DFT results

With HSE06, we obtain for AgCu3Rh2 (space group P4/mmm) (remark: doubtful; without LO-TO splitting) a highest Γ-point phonon frequency of 228 cm⁻¹.

With PET-OMAD-S (machine-learned potential), we obtain for As3Na4PTl4 (space group P1) (remark: without LO-TO splitting) a highest Γ-point phonon frequency of 229 cm⁻¹.